## orthorhombic In<sub>7</sub>N<sub>3</sub>As<sub>3</sub>Sb (Imm2), uniaxial [001] strain of -0.8%
r2SCAN meta-GGA results
remark: without LO-TO splitting
highest Γ-point phonon frequency: 484 1/cm

## trigonal BaSrCa<sub>2</sub>O<sub>2</sub>Te<sub>2</sub> (P3m1), +3.6% biaxial strain parallel to (0001)
GGA-PBEsol results
ε<sub>s</sub>: 18.2

## tetragonal BSi<sub>2</sub>As (I-42d)
DFT-LDA results
incompressibility: 116 GPa

## tetragonal AuAlS<sub>2</sub> (I-42d)
HSE06 hybrid DFT results
density ρ: 5.721 g/cc
average nearest-neighbor distance ⟨d<sub>NN</sub>⟩: 2.329 angstrom
unit cell dimension a: 5.622 angstrom
cell length c: 10.58 angstrom
average S-site bond length (4 nearest neighbors): 2.394 angstrom